DD-PBE0 on HSE06 geometries predicts that Al on Hf's site next to a vacancy of O in HfZrO4 (space group Pc) (polar orthorhombic phase, Hf and Zr in alternate (001) planes, charge +2, spin 1/2, on the O site with 2 Hf and 2 Zr at a mean 2.19 Å, about C1 symmetry, nucleus: Zr with 6 O at 2.01 to 2.23 Å, 3.22 Å from the atom with the most spin) (remark: the isotropic part is numerically unsure by about 3 MHz; the isotropic part lacks core polarization) has an a_iso(⁹¹Zr) of 2.99 MHz.